First-principles data

crystal & system & theory & remark & conduction band minimum below the vacuum level [eV] \\
\hline
PtSSe & sheet, two layers, turned 180°, Se over S & LDA & doubtful & 5.62 \\